Relaxed structures from a DFT study of Te on Se's site in MgZnSe2 (P-4m2)

They can include metastable forms and reference structures, such as a clean host or a free molecule. Learned potentials proposed many of the starting structures, and made any amorphous part.

A periodic cell (Mg12Se23TeZn12), relaxed in r2SCAN+rVV10:
48
Lattice="-4.0806 -8.1612 -5.8158 4.0806 -8.1612 5.8158 -8.1612 4.0806 5.8158" pbc="T T T"
Zn -6.219 -6.119 -2.845
Se -2.071 -12.23 -1.561
Se -6.138 -8.177 -1.494
Se -2.011 -8.177 -1.493
Se -6.146 -4.06 -1.494
Se -2.013 -4.06 -1.495
Mg -4.078 -12.243 0.002
Mg -4.074 -8.157 -0.004
Mg -8.18 -4.068 0.025
Mg -4.076 -4.074 -0.011
Te 0.007 -14.279 1.497
Se -4.081 -10.201 1.514
Se -0.015 -10.183 1.526
Se -8.154 -6.115 1.528
Se -4.062 -6.111 1.507
Se 0.002 -6.123 1.533
Se 0.001 -2.059 1.53
Se -8.112 -2.031 1.541
Se -4.061 -2.042 1.522
Zn -6.119 -10.206 2.896
Zn -2.055 -10.202 2.909
Zn 2.025 -10.221 2.888
Zn -10.2 -6.102 2.894
Zn -6.095 -6.105 2.885
Zn -2.039 -6.121 2.911
Zn -6.081 -2.041 2.918
Zn -2.037 -2.038 2.913
Zn -10.097 -2.04 2.982
Se -6.095 -12.259 4.258
Se -2.045 -8.161 4.292
Se 2.005 -8.181 4.256
Se -6.087 -8.148 4.25
Se -6.109 -4.083 4.293
Se -2.037 -4.082 4.294
Se -6.116 -0.001 4.299
Mg -8.161 -8.027 5.694
Mg -4.082 -8.166 5.818
Mg -0.003 -8.169 5.813
Mg -8.135 -4.071 5.832
Mg -4.073 -4.086 5.815
Mg -8.142 -0.011 5.836
Mg -4.092 -0.004 5.838
Se -4.096 -6.127 7.333
Se -0.033 -6.13 7.329
Se -4.083 -2.05 7.344
Zn -2.056 -6.141 8.707
Zn -6.118 -2.045 8.721
Mg -4.087 -4.213 11.516

A periodic cell (Mg12Se23TeZn12, charge +2), relaxed in r2SCAN+rVV10:
48
Lattice="-4.0806 -8.1612 -5.8158 4.0806 -8.1612 5.8158 -8.1612 4.0806 5.8158" pbc="T T T"
Zn -6.578 -6.085 -2.569
Zn -1.935 -6.118 -2.204
Se -2.032 -12.249 -1.534
Se -6.11 -8.16 -1.517
Se -6.141 -4.018 -1.475
Se -1.99 -8.293 -1.335
Se -1.988 -3.943 -1.328
Mg -8.301 -4.093 -0.097
Mg -4.077 -12.2 -0.042
Mg -8.171 -8.137 0.025
Mg -4.103 -8.161 0.068
Mg -4.103 -4.081 0.062
Mg 0.058 -8.17 0.156
Mg 0.072 -4.091 0.151
Se -8.928 -2.013 1.347
Te 0.662 -14.292 1.363
Se -4.089 -10.219 1.517
Se -8.188 -6.053 1.478
Se -4.033 -6.106 1.525
Se -4.071 -2.02 1.54
Se 0.013 -10.234 1.606
Se 0.011 -6.131 1.615
Se 0.036 -2.02 1.591
Zn -6.165 -10.217 2.805
Zn -6.112 -6.06 2.769
Zn -2.079 -10.166 2.881
Zn -10.16 -6.133 2.915
Zn -2.017 -2.061 2.905
Zn -2.036 -6.133 2.962
Zn -5.688 -2.035 3.274
Se -6.11 -12.329 4.065
Se -6.149 -8.107 4.068
Se -2.065 -8.191 4.324
Se 2.056 -8.168 4.285
Se -6.175 -4.109 4.287
Se -2.058 -4.073 4.295
Se -6.147 0.048 4.285
Mg -8.098 -7.933 5.637
Mg -8.075 3.838 5.619
Mg -4.213 -8.108 5.659
Mg 0.013 -8.193 5.775
Mg -4.098 -4.123 5.805
Se 0.05 -6.13 7.249
Se -4.122 -6.187 7.285
Se -4.123 -2.056 7.277
Zn -2.039 -6.192 8.537
Zn -6.09 -6.115 8.723
Zn -6.079 -2.045 8.738

A periodic cell (Mg12Se23TeZn12, charge +4), relaxed in r2SCAN+rVV10 with forces of up to 0.26 eV/Å left:
48
Lattice="-4.0806 -8.1612 -5.8158 4.0806 -8.1612 5.8158 -8.1612 4.0806 5.8158" pbc="T T T"
Zn -6.474 -5.918 -2.823
Se -6.07 -8.002 -1.579
Se -1.894 -8.361 -1.369
Se -2.034 -4.192 -1.431
Se -6.155 -4.009 -1.414
Se -1.888 -12.526 -1.165
Mg -4.111 -8.215 0.009
Mg -8.166 -4.166 0.083
Mg -4.104 -4.081 0.065
Mg 0.041 -4.108 0.123
Te -0.522 -13.108 0.974
Se -3.851 -6.158 1.442
Se -0.081 -10.606 1.54
Se -4.105 -10.216 1.534
Se -8.124 -2.111 1.549
Se -8.077 -6.234 1.635
Se -4.105 -2.097 1.616
Se -0.105 -1.968 1.561
Se 0.091 -6.058 1.747
Zn -10.234 -5.634 2.43
Zn -6.118 -10.223 2.918
Zn -5.68 -6.271 2.888
Zn -2.206 -10.181 3.011
Zn -2.004 -6.099 3.041
Zn -6.112 -2.12 2.98
Zn -2.151 -1.947 3.03
Zn -9.616 -2.149 3.343
Se 1.859 -8.376 4.207
Se -6.052 -12.282 4.293
Se -6.13 -8.177 4.284
Se -2.076 -8.167 4.313
Se -6.157 -4.268 4.341
Se -2.05 -4.022 4.307
Mg -8.115 -6.569 4.39
Se -6.145 -0.082 4.363
Mg -4.115 -8.205 5.839
Mg -4.045 -0.074 5.786
Mg -0.093 -8.274 5.877
Mg -4.059 -4.147 5.861
Mg -0.126 -4.114 5.917
Mg -8.013 -3.904 6.021
Se -0.151 -6.2 7.324
Se -4.082 -6.191 7.366
Se -4.039 -2.089 7.351
Zn -6.053 -6.367 8.692
Zn -2.088 -6.225 8.786
Zn -5.957 -2.242 8.767
Mg -4.134 -4.549 11.183

A periodic cell (Mg12Se23TeZn12, charge +1, atomic moments summing to 0.6 μB), relaxed in r2SCAN+rVV10:
48
Lattice="-4.0806 -8.1612 -5.8158 4.0806 -8.1612 5.8158 -8.1612 4.0806 5.8158" pbc="T T T"
Zn -6.266 -6.123 -2.824
Se -2.094 -12.234 -1.573
Se -6.142 -8.18 -1.492
Se -2.014 -8.176 -1.483
Se -6.144 -4.064 -1.494
Se -2.013 -4.054 -1.483
Mg -8.176 -8.164 0.028
Mg -4.083 -8.154 0.007
Mg -8.174 -4.07 0.035
Mg -4.082 -4.079 0.003
Se -4.081 -10.202 1.507
Se -0.019 -10.249 1.544
Se -8.146 -6.118 1.537
Se -4.065 -6.114 1.509
Se -0.009 -6.12 1.537
Se -8.1 -2.031 1.546
Se -4.068 -2.045 1.525
Te 0.005 -14.286 1.557
Se 0 -1.994 1.553
Zn -6.117 -10.206 2.882
Zn -2.079 -10.207 2.914
Zn -10.178 -6.09 2.889
Zn -6.09 -6.099 2.888
Zn -2.053 -6.124 2.912
Zn -6.078 -2.04 2.935
Zn -2.06 -2.04 2.918
Zn -10.049 -2.029 2.994
Se -6.061 -8.157 4.245
Se 1.98 -8.176 4.24
Se -6.071 -12.251 4.251
Se -2.041 -8.166 4.283
Se -6.109 -4.087 4.302
Se -2.039 -4.082 4.286
Se -6.115 0.006 4.306
Mg -8.154 -8.029 5.609
Mg -4.066 -8.163 5.825
Mg -0.015 -8.177 5.822
Mg -8.128 -4.087 5.829
Mg -4.072 -4.081 5.817
Mg -0.013 -4.081 5.822
Mg -8.133 0.009 5.833
Se -4.09 -6.121 7.336
Se -0.038 -6.131 7.324
Se -4.081 -2.048 7.345
Zn -6.115 -6.149 8.697
Zn -2.056 -6.145 8.709
Zn -6.115 -2.046 8.695
Mg -4.086 -4.213 11.429

A periodic cell (Mg12Se23TeZn12, charge +3, atomic moments summing to 0.6 μB), relaxed in r2SCAN+rVV10 with forces of up to 0.22 eV/Å left:
48
Lattice="-4.0806 -8.1612 -5.8158 4.0806 -8.1612 5.8158 -8.1612 4.0806 5.8158" pbc="T T T"
Zn -6.434 -5.992 -2.848
Se -6.111 -8.04 -1.542
Se -2.044 -4.134 -1.482
Se -6.133 -4.027 -1.495
Se -1.908 -8.296 -1.34
Se -1.902 -12.676 -1.105
Mg -4.124 -8.189 0.028
Mg -4.107 -4.1 0.03
Mg -8.12 -4.192 0.057
Mg 0.015 -3.985 0.064
Mg 0.149 -8.059 0.338
Te -0.571 -13.743 0.868
Se -0.016 -10.405 1.434
Se -4.08 -10.212 1.53
Se -3.947 -6.141 1.5
Se -8.103 -2.131 1.542
Se -0.09 -1.85 1.511
Se -4.088 -2.097 1.581
Se -8.105 -6.237 1.701
Se 0.061 -5.962 1.679
Zn -10.249 -5.573 2.49
Zn -6.089 -10.253 2.922
Zn -2.048 -10.183 2.876
Zn -5.786 -6.207 2.979
Zn -2.006 -6.109 3.007
Zn -6.08 -2.129 2.973
Zn -2.111 -1.954 2.988
Zn -9.575 -2.107 3.37
Se 1.902 -8.375 4.2
Se -6.036 -12.31 4.296
Se -6.137 -8.222 4.324
Se -2.07 -8.188 4.271
Se -2.019 -4.023 4.287
Se -6.156 -4.2 4.381
Se -6.136 -0.09 4.36
Mg -8.189 -6.727 4.616
Mg -0.075 -8.269 5.826
Mg -4.085 -8.22 5.832
Mg -4.035 -4.136 5.839
Mg -4.077 -0.071 5.842
Mg -0.128 -4.127 5.945
Se -4.064 -6.19 7.336
Se -0.177 -6.225 7.338
Se -4.042 -2.105 7.374
Zn -6.104 -6.301 8.601
Zn -6.032 -2.252 8.734
Zn -2.125 -6.229 8.809
Mg -4.128 -4.123 11.324

A periodic cell (Mg12Se23TeZn12, charge +2), relaxed in r2SCAN+rVV10:
48
Lattice="-4.0806 -8.1612 -5.8158 4.0806 -8.1612 5.8158 -8.1612 4.0806 5.8158" pbc="T T T"
Te -4.074 -6.759 -4.129
Zn -1.983 -10.02 -2.803
Zn -6.32 -6.178 -2.724
Se -2.18 -12.199 -1.665
Se -2.123 -4.087 -1.585
Se -6.1 -4.087 -1.515
Se -6.238 -8.136 -1.301
Se -1.947 -8.139 -1.285
Mg -4.097 -12.23 0.011
Mg -4.096 -4.084 0.047
Mg -4.098 -8.115 0.077
Mg -8.11 -4.076 0.053
Mg 0.116 -8.219 0.169
Mg -8.277 -8.143 0.178
Se -0.039 -10.392 1.511
Se -4.049 -10.197 1.494
Se -0.049 -6.068 1.532
Se -4.065 -2.03 1.537
Se -8.176 -6.068 1.61
Se -4.11 -6.088 1.572
Se -8.09 -2.034 1.558
Se -0.037 -1.254 1.708
Zn -6.069 -10.196 2.844
Zn -2.073 -10.217 2.917
Zn -2.089 -6.1 2.931
Zn -6.071 -2.049 2.949
Zn -6.116 -6.09 2.966
Zn -2.169 -1.898 3.044
Zn -9.984 -2.14 3.056
Se 1.853 -8.212 4.095
Se -5.92 -12.264 4.164
Se -1.993 -4.019 4.241
Se -6.062 -8.196 4.268
Se -2.046 -8.165 4.262
Se -6.077 0.044 4.283
Se -6.111 -4.065 4.35
Mg -8.224 -7.964 5.447
Mg -8.188 -0.287 5.532
Mg -4.049 -8.178 5.825
Mg -0.033 -8.198 5.802
Mg -4.024 -4.063 5.777
Se -4.042 -6.114 7.295
Se 0.038 -6.149 7.278
Se -4.07 -2.083 7.372
Zn -6.104 -6.194 8.578
Zn -1.99 -6.145 8.625
Zn -6.138 -2.03 8.639
Mg -4.084 -4.232 10.944

A periodic cell (Mg12Se23TeZn12, charge +2), relaxed in r2SCAN+rVV10 with forces of up to 0.21 eV/Å left:
48
Lattice="-4.0806 -8.1612 -5.8158 4.0806 -8.1612 5.8158 -8.1612 4.0806 5.8158" pbc="T T T"
Zn -6.443 -6.076 -2.869
Se -6.155 -8.094 -1.519
Se -6.126 -4.058 -1.545
Se -2.033 -4.039 -1.486
Se -2.021 -8.082 -1.446
Se -1.854 -12.868 -0.984
Mg -4.148 -8.132 0.025
Mg -8.14 -4.13 -0.032
Mg -4.106 -4.085 -0.002
Mg 0.014 -4.01 0.094
Te -0.502 -14.015 1.022
Se -4.087 -10.209 1.479
Se -0.076 -10.064 1.53
Se -8.09 -6.156 1.545
Se -3.988 -6.097 1.506
Se -8.092 -2.072 1.478
Se 0.067 -6.004 1.649
Se -4.04 -2.077 1.552
Se 0.017 -1.956 1.616
Zn -10.115 -5.57 2.59
Zn -6.118 -10.278 2.856
Zn -2.119 -10.187 2.909
Zn -5.978 -6.077 2.881
Zn -6.057 -2.071 2.912
Zn -2.01 -6.112 2.96
Zn -2.067 -1.992 2.987
Zn -9.648 -1.96 3.237
Se -5.945 -8.175 4.14
Se -6.1 -12.284 4.272
Se 1.954 -8.39 4.261
Se -2.021 -8.168 4.271
Se -6.127 -4.093 4.303
Se -1.991 -4.054 4.299
Se -6.186 -0.058 4.325
Mg -7.886 -7.554 5.497
Mg -4.023 -8.161 5.797
Mg -0.035 -8.227 5.834
Mg -4.055 -4.096 5.794
Mg -4.133 -0.042 5.812
Mg -8.09 -3.917 5.915
Mg -0.09 -4.168 5.954
Se -4.149 -6.143 7.303
Se -4.083 -2.075 7.349
Se -0.244 -6.225 7.381
Zn -6.174 -6.215 8.604
Zn -6.052 -2.321 8.736
Zn -2.211 -6.197 8.778
Mg -4.121 -4.246 11.437

A periodic cell (Mg24Se47TeZn24), relaxed in r2SCAN+rVV10:
96
Lattice="0 8.1612 11.6317 8.1612 -12.2419 0 8.1612 12.2419 0" pbc="T T T"
Mg 8.157 -4.046 0.003
Mg 4.08 0.004 0.008
Mg 8.156 0.009 0.002
Mg 12.235 0 0.004
Mg 4.083 4.081 0.004
Mg 12.236 4.081 0.003
Te 8.168 -10.2 1.512
Se 8.161 -6.073 1.533
Se 4.082 -2.04 1.526
Se 8.16 -2.02 1.534
Se 12.239 -2.042 1.526
Se 4.127 2.041 1.531
Se 8.162 2.043 1.526
Se 12.2 2.042 1.531
Se 4.081 6.124 1.521
Se 8.158 6.104 1.527
Se 12.238 6.123 1.524
Se 8.16 10.156 1.533
Zn 6.113 -6.121 2.907
Zn 10.208 -6.121 2.905
Zn 6.12 -2.036 2.91
Zn 10.201 -2.039 2.909
Zn 6.148 2.043 2.921
Zn 10.181 2.037 2.916
Zn 6.119 6.119 2.903
Zn 10.198 6.119 2.902
Zn 6.115 10.202 2.909
Zn 10.206 10.202 2.908
Zn 2.15 2.039 2.983
Zn 14.181 2.041 2.975
Se 6.115 -4.079 4.286
Se 10.196 -4.08 4.286
Se 2.061 -0.022 4.322
Se 6.128 0.002 4.296
Se 10.2 -0.001 4.295
Se 14.261 -0.019 4.317
Se 2.056 4.104 4.318
Se 6.13 4.085 4.291
Se 10.194 4.081 4.285
Se 14.259 4.101 4.314
Se 6.119 8.158 4.284
Se 10.196 8.158 4.283
Mg 8.156 -4.085 5.812
Mg 4.099 -0.007 5.833
Mg 8.164 0.003 5.821
Mg 12.226 -0.008 5.832
Mg 4.098 4.096 5.819
Mg 8.163 4.093 5.816
Mg 12.22 4.093 5.819
Mg 16.318 4.075 5.812
Mg 4.078 8.159 5.807
Mg 8.157 8.161 5.813
Mg 12.234 8.161 5.809
Mg 8.159 12.244 5.817
Se 8.16 -6.128 7.339
Se 8.161 -2.043 7.337
Se 4.067 2.052 7.325
Se 8.162 2.052 7.339
Se 12.254 2.051 7.325
Se 4.1 6.126 7.336
Se 8.159 6.126 7.347
Se 12.217 6.123 7.335
Se 4.08 10.191 7.342
Se 8.16 10.201 7.34
Se 12.239 10.192 7.345
Se 8.161 14.283 7.343
Zn 6.121 -2.044 8.712
Zn 10.201 -2.042 8.712
Zn 6.106 2.061 8.696
Zn 10.217 2.058 8.697
Zn 2.055 6.107 8.698
Zn 6.123 6.128 8.731
Zn 10.194 6.127 8.73
Zn 14.264 6.1 8.694
Zn 6.121 10.201 8.72
Zn 10.198 10.2 8.722
Zn 6.121 14.279 8.72
Zn 10.2 14.281 8.721
Se 6.088 0.02 10.065
Se 10.232 0.019 10.069
Se 2.036 4.081 10.099
Se 6.12 4.083 10.103
Se 10.195 4.081 10.103
Se 14.28 4.078 10.1
Se 2.07 8.145 10.071
Se 14.247 8.138 10.068
Se 6.118 8.167 10.11
Se 10.195 8.165 10.11
Se 6.12 12.24 10.102
Se 10.199 12.241 10.102
Mg 8.159 0.144 11.52
Mg 8.157 20.262 11.522
Mg 4.076 4.084 11.63
Mg 12.239 4.082 11.628
Mg 8.158 12.235 11.628
Mg 8.158 16.293 11.629

A periodic cell (Mg24Se47TeZn24, charge +1, atomic moments summing to 0.7 μB), relaxed in r2SCAN+rVV10:
96
Lattice="0 8.1612 11.6317 8.1612 -12.2419 0 8.1612 12.2419 0" pbc="T T T"
Mg 4.076 -4.076 -0.001
Mg 8.158 -4.064 -0.001
Mg 4.085 0.001 0.009
Mg 8.156 0.003 0.001
Mg 12.23 -0.001 0.004
Mg 4.089 4.084 0.003
Mg 12.23 4.083 0.002
Te 8.163 -10.201 1.521
Se 8.162 -6.117 1.533
Se 4.082 -2.038 1.528
Se 8.16 -2.037 1.536
Se 12.237 -2.04 1.526
Se 4.132 2.045 1.531
Se 8.162 2.044 1.525
Se 12.197 2.041 1.529
Se 4.082 6.122 1.524
Se 8.159 6.121 1.521
Se 12.239 6.122 1.521
Se 8.159 10.199 1.534
Zn 6.105 -6.126 2.903
Zn 10.213 -6.122 2.9
Zn 6.118 -2.04 2.911
Zn 10.201 -2.041 2.908
Zn 6.153 2.043 2.922
Zn 10.176 2.038 2.914
Zn 6.122 6.123 2.898
Zn 10.199 6.121 2.896
Zn 6.107 10.205 2.903
Zn 10.212 10.207 2.905
Zn 2.168 2.049 2.978
Zn 14.16 2.037 2.978
Se 6.116 -4.088 4.283
Se 10.198 -4.085 4.284
Se 2.056 -0.014 4.316
Se 6.124 -0.001 4.292
Se 10.198 -0.003 4.291
Se 14.263 -0.02 4.319
Se 2.062 4.106 4.319
Se 6.13 4.089 4.286
Se 10.19 4.084 4.281
Se 14.261 4.098 4.315
Se 6.122 8.162 4.278
Se 10.189 8.161 4.276
Mg 8.155 -4.085 5.805
Mg 4.098 -0.001 5.832
Mg 8.161 0 5.812
Mg 12.221 -0.005 5.832
Mg 4.106 4.097 5.825
Mg 8.161 4.093 5.814
Mg 12.212 4.09 5.818
Mg 4.081 8.161 5.802
Mg 8.156 8.162 5.813
Mg 12.229 8.157 5.8
Mg 8.16 12.248 5.825
Mg 8.158 16.319 5.817
Se 8.158 -6.12 7.342
Se 8.161 -2.044 7.338
Se 8.162 2.044 7.338
Se 12.25 2.05 7.335
Se 4.071 2.052 7.336
Se 4.104 6.13 7.342
Se 12.212 6.121 7.337
Se 4.085 10.192 7.338
Se 8.159 10.199 7.345
Se 12.232 10.19 7.335
Se 8.159 6.123 7.352
Se 8.16 14.288 7.351
Zn 6.112 -2.042 8.694
Zn 10.206 -2.042 8.698
Zn 6.108 2.068 8.694
Zn 10.215 2.066 8.695
Zn 2.057 6.101 8.692
Zn 6.127 6.127 8.737
Zn 10.191 6.126 8.736
Zn 14.257 6.094 8.689
Zn 6.121 10.199 8.721
Zn 10.198 10.201 8.721
Zn 6.12 14.28 8.725
Zn 10.2 14.284 8.727
Se 6.078 0.012 10.059
Se 10.244 0.013 10.06
Se 2.039 4.087 10.104
Se 6.12 4.079 10.11
Se 10.197 4.078 10.109
Se 14.276 4.082 10.104
Se 2.081 8.149 10.065
Se 14.236 8.145 10.059
Se 6.12 8.166 10.112
Se 10.194 8.164 10.111
Se 6.119 12.241 10.1
Se 10.2 12.241 10.1
Mg 8.16 0.141 11.468
Mg 8.155 20.268 11.469
Mg 12.239 4.082 11.629
Mg 8.159 12.242 11.621
Mg 8.157 16.315 11.622

A periodic cell (Mg12Se23TeZn12, charge +2), relaxed in HSE06:
48
Lattice="-4.0806 -8.1612 -5.8158 4.0806 -8.1612 5.8158 -8.1612 4.0806 5.8158" pbc="T T T"
Zn -6.594 -6.089 -2.551
Zn -1.932 -6.121 -2.216
Se -2.029 -12.246 -1.528
Se -6.109 -8.171 -1.507
Se -6.145 -4.013 -1.46
Se -1.989 -8.296 -1.328
Se -1.987 -3.943 -1.326
Mg -8.308 -4.101 -0.096
Mg -4.074 -12.201 -0.042
Mg -8.168 -8.138 0.027
Mg -4.102 -8.163 0.072
Mg -4.101 -4.082 0.063
Mg 0.06 -8.173 0.158
Mg 0.07 -4.087 0.154
Te 0.69 -14.29 1.319
Se -8.944 -2.012 1.32
Se -4.09 -10.221 1.511
Se -8.183 -6.057 1.473
Se -4.028 -6.107 1.52
Se -4.075 -2.019 1.528
Se 0.011 -10.239 1.598
Se 0.012 -6.13 1.608
Se 0.034 -2.014 1.584
Zn -6.171 -10.216 2.798
Zn -6.108 -6.064 2.77
Zn -2.081 -10.166 2.883
Zn -10.16 -6.133 2.912
Zn -2.022 -2.063 2.9
Zn -2.034 -6.129 2.967
Zn -5.677 -2.034 3.287
Se -6.115 -12.318 4.076
Se -6.152 -8.114 4.076
Se -2.068 -8.189 4.334
Se 2.058 -8.17 4.291
Se -6.173 -4.118 4.297
Se -2.057 -4.07 4.305
Se -6.147 0.056 4.301
Mg -8.096 -7.933 5.635
Mg -8.075 3.839 5.619
Mg -4.218 -8.099 5.657
Mg 0.015 -8.189 5.772
Mg -4.096 -4.124 5.807
Se 0.048 -6.128 7.244
Se -4.117 -6.186 7.282
Se -4.129 -2.056 7.268
Zn -2.037 -6.185 8.546
Zn -6.092 -6.115 8.719
Zn -6.08 -2.045 8.741

A periodic cell (Mg12Se23TeZn12, charge +1, net moment 1 μB), relaxed in HSE06:
48
Lattice="-4.0806 -8.1612 -5.8158 4.0806 -8.1612 5.8158 -8.1612 4.0806 5.8158" pbc="T T T"
Zn -6.303 -6.122 -2.795
Se -2.1 -12.238 -1.576
Se -6.136 -8.183 -1.487
Se -2.018 -8.181 -1.48
Se -6.137 -4.06 -1.489
Se -2.018 -4.048 -1.476
Mg -8.174 -8.164 0.028
Mg -4.083 -8.153 0.012
Mg -8.167 -4.074 0.034
Mg -4.084 -4.079 0.012
Se -0.018 -10.275 1.539
Se -4.077 -10.204 1.502
Se -8.147 -6.118 1.532
Se -4.065 -6.115 1.511
Se -0.011 -6.121 1.524
Se -8.097 -2.031 1.535
Se -4.07 -2.042 1.525
Se -0.002 -1.966 1.548
Te 0.004 -14.289 1.601
Zn -6.113 -10.205 2.874
Zn -2.082 -10.205 2.919
Zn -10.176 -6.089 2.89
Zn -6.09 -6.095 2.888
Zn -2.05 -6.123 2.914
Zn -6.079 -2.04 2.937
Zn -2.065 -2.042 2.924
Zn -10.014 -2.028 3.023
Se -6.063 -12.248 4.249
Se -6.054 -8.158 4.244
Se 1.973 -8.174 4.237
Se -2.04 -8.166 4.284
Se -6.11 -4.087 4.307
Se -2.04 -4.083 4.288
Se -6.115 0.006 4.311
Mg -8.154 -8.018 5.574
Mg -4.06 -8.161 5.822
Mg -0.021 -8.179 5.82
Mg -8.128 -4.094 5.833
Mg -4.069 -4.081 5.815
Mg -0.019 -4.08 5.819
Mg -8.133 0.016 5.838
Se -4.086 -6.121 7.33
Se -0.042 -6.13 7.315
Se -4.08 -2.049 7.339
Zn -6.11 -6.151 8.696
Zn -2.055 -6.147 8.709
Zn -6.121 -2.047 8.685
Mg -4.086 -4.222 11.393

A periodic cell (Mg12Se23TeZn12), relaxed in HSE06:
48
Lattice="-4.0806 -8.1612 -5.8158 4.0806 -8.1612 5.8158 -8.1612 4.0806 5.8158" pbc="T T T"
Zn -6.219 -6.118 -2.843
Se -2.072 -12.23 -1.556
Se -6.138 -8.177 -1.489
Se -2.012 -8.178 -1.487
Se -6.146 -4.06 -1.489
Se -2.014 -4.061 -1.49
Mg -4.075 -8.158 -0.003
Mg -8.179 -4.068 0.024
Mg -4.077 -4.075 -0.011
Te 0.005 -14.279 1.493
Se -4.08 -10.201 1.509
Se -0.017 -10.183 1.521
Se -8.155 -6.116 1.522
Se -4.061 -6.112 1.501
Se 0 -6.123 1.528
Se -0.001 -2.059 1.525
Se -8.113 -2.031 1.536
Se -4.06 -2.042 1.517
Zn -6.119 -10.206 2.895
Zn -2.055 -10.202 2.912
Zn 2.025 -10.221 2.888
Zn -10.201 -6.103 2.894
Zn -6.095 -6.104 2.884
Zn -2.039 -6.121 2.913
Zn -6.081 -2.04 2.917
Zn -2.037 -2.038 2.916
Zn -10.098 -2.04 2.982
Se -6.094 -12.258 4.262
Se -2.045 -8.161 4.298
Se 2.004 -8.181 4.261
Se -6.086 -8.148 4.255
Se -6.108 -4.082 4.297
Se -2.036 -4.082 4.299
Se -6.116 0 4.304
Mg -8.16 -8.027 5.694
Mg -4.08 -8.167 5.818
Mg -0.004 -8.169 5.813
Mg -8.135 -4.071 5.832
Mg -4.072 -4.086 5.814
Mg 0.001 -4.082 5.818
Mg -8.142 -0.012 5.836
Mg -4.09 -0.004 5.837
Se -4.096 -6.127 7.327
Se -0.032 -6.13 7.324
Se -4.084 -2.051 7.339
Zn -2.056 -6.14 8.706
Zn -6.119 -2.046 8.721
Mg -4.087 -4.213 11.516

A periodic cell (Mg12Se23TeZn12, charge +1, net moment 1 μB), relaxed in HSE06:
48
Lattice="-4.0806 -8.1612 -5.8158 4.0806 -8.1612 5.8158 -8.1612 4.0806 5.8158" pbc="T T T"
Zn -6.313 -6.122 -2.777
Se -2.111 -12.235 -1.608
Se -6.147 -8.175 -1.476
Se -2.009 -8.178 -1.47
Se -6.155 -4.061 -1.471
Se -2.015 -4.039 -1.453
Mg -8.179 -8.162 0.039
Mg -4.084 -8.148 0.009
Mg -4.094 -4.069 0.02
Mg -8.182 -4.064 0.053
Mg 0.025 -4.042 0.052
Se -0.016 -10.33 1.532
Se -4.066 -10.211 1.482
Se -8.15 -6.113 1.54
Se -4.061 -6.11 1.508
Se -0.018 -6.133 1.503
Se -4.078 -2.036 1.539
Se -0.012 -1.925 1.539
Te 0.004 -14.262 1.617
Se -8.109 -2.024 1.557
Zn -6.094 -10.203 2.861
Zn -2.083 -10.226 2.914
Zn -10.187 -6.071 2.887
Zn -6.081 -6.091 2.887
Zn -2.042 -6.127 2.909
Zn -2.066 -2.029 2.93
Zn -6.088 -2.03 2.955
Zn -10.012 -2.019 3.06
Se -6.046 -8.161 4.233
Se 1.962 -8.173 4.228
Se -6.07 -12.24 4.251
Se -2.039 -8.18 4.269
Se -6.111 -4.087 4.311
Se -2.036 -4.083 4.274
Se -6.124 0.02 4.325
Mg -8.163 -8.051 5.533
Mg -4.054 -8.168 5.822
Mg -0.029 -8.183 5.82
Mg -8.126 -4.129 5.849
Mg -4.059 -4.086 5.808
Mg -0.015 -4.092 5.806
Se -4.09 -6.125 7.33
Se -0.039 -6.134 7.319
Se -4.076 -2.056 7.342
Zn -6.111 -6.161 8.701
Zn -2.057 -6.143 8.708
Zn -6.133 -2.05 8.667
Mg -4.099 -4.2 11.379

A periodic cell (Mg12Se23TeZn12, charge +4), relaxed in HSE06:
48
Lattice="-4.0806 -8.1612 -5.8158 4.0806 -8.1612 5.8158 -8.1612 4.0806 5.8158" pbc="T T T"
Zn -6.471 -5.935 -2.811
Se -6.076 -8.016 -1.562
Se -1.9 -8.372 -1.362
Se -2.036 -4.191 -1.418
Se -6.152 -4.016 -1.411
Se -1.872 -12.508 -1.153
Mg -4.112 -8.219 0.013
Mg -8.163 -4.168 0.087
Mg -4.102 -4.074 0.066
Mg 0.045 -4.114 0.114
Te -0.52 -13.062 0.948
Se -3.842 -6.155 1.429
Se -0.079 -10.607 1.536
Se -4.107 -10.221 1.529
Se -8.131 -2.108 1.539
Se -0.121 -1.979 1.541
Se -8.077 -6.238 1.638
Se -4.114 -2.095 1.612
Se 0.102 -6.064 1.737
Zn -10.248 -5.634 2.42
Zn -6.127 -10.218 2.914
Zn -5.67 -6.269 2.891
Zn -2.211 -10.182 3.016
Zn -1.993 -6.104 3.037
Zn -6.12 -2.116 2.979
Zn -2.158 -1.956 3.03
Zn -9.617 -2.151 3.353
Se 1.857 -8.376 4.214
Se -6.05 -12.279 4.3
Se -6.14 -8.174 4.297
Se -2.073 -8.168 4.327
Se -6.162 -4.268 4.341
Se -2.045 -4.03 4.318
Mg -8.112 -6.569 4.383
Se -6.142 -0.079 4.366
Mg -4.12 -8.195 5.843
Mg -4.053 -0.072 5.791
Mg -0.089 -8.272 5.882
Mg -4.066 -4.147 5.854
Mg -0.112 -4.115 5.917
Mg -8.016 -3.914 6.015
Se -0.14 -6.196 7.319
Se -4.044 -2.089 7.338
Se -4.079 -6.182 7.359
Zn -6.044 -6.368 8.699
Zn -2.084 -6.222 8.781
Zn -5.953 -2.241 8.774
Mg -4.135 -4.554 11.177
